{"compound": "ScGa2AlN4", "space_group": "P-42m", "system": "at 12 GPa", "method": "DFT (PBEsol)", "static dielectric constant κ": 10.2}
{"compound": "Pb2HfTiO6", "space_group": "P4mm", "system": "(100) in-plane biaxial strain of -1.5%", "method": "DFT (PBE)", "static dielectric constant κ": 136.5}
{"compound": "CsRbClI", "space_group": "R3m", "method": "DFT (PBE)", "static dielectric constant κ": 6.2}
{"compound": "NaAgO", "space_group": "I4/mmm", "system": "uniaxial strain ε = -2% along [001]", "method": "DFT (PBE)", "static dielectric constant κ": 6.8}